r²SCAN predicts that B2 LaAg has a magnetic moment of 0.00 μB per atom. r²SCAN gives tetragonal Pt<sub>5</sub>ZnAs [P4/mmm, #123] a magnetic moment of 0.00 μB per atom. r²SCAN predicts that tetragonal TiTaAl<sub>6</sub> [P4/mmm, #123] has a magnetic moment of 0.00 μB per atom. r²SCAN predicts that monoclinic CuCdAlTe<sub>3</sub> [Cc, #9] has a magnetic moment of 0.00 μB per atom. r²SCAN gives tetragonal PaRhAl<sub>5</sub> [P4/mmm, #123] a magnetic moment of 0.00 μB per atom. r²SCAN predicts that tetragonal SrAu<sub>2</sub>S<sub>2</sub> [I4<sub>1</sub>/amd, #141] has a magnetic moment of 0.00 μB per atom. r²SCAN+U predicts that monoclinic Cu<sub>2</sub>NiSiO<sub>5</sub> [C2/m, #12] has a magnetic moment of 0.00 μB per atom. r²SCAN+rVV10 predicts that tetragonal Cd<sub>3</sub>BeTe<sub>4</sub> [I-42m, #121] has a magnetic moment of 0.00 μB per atom. r²SCAN predicts that orthorhombic Sc<sub>2</sub>SeS<sub>2</sub> [Immm, #71] has a magnetic moment of 0.00 μB per atom. r²SCAN predicts that sodalite-type Sr<sub>4</sub>Al<sub>6</sub>WO<sub>16</sub> [I-43m, #217] has a magnetic moment of 0.00 μB per atom. r²SCAN predicts that tetragonal Hf<sub>11</sub>Ga<sub>10</sub> [I4/mmm, #139] has a magnetic moment of 0.00 μB per atom. r²SCAN gives trigonal Ca<sub>2</sub>YSe<sub>3</sub> [P-3m1, #164] a magnetic moment of 0.00 μB per atom.